Simulation summary

| formula | symmetry | case | functional | remark | substitutional energy [eV] |
|---|---|---|---|---|---|
| Se | P3121 | Bi substituting for Se, 1 in 27 | PBE+D3 | doubtful: it includes the strain energy of another functional's geometry | -0.06 |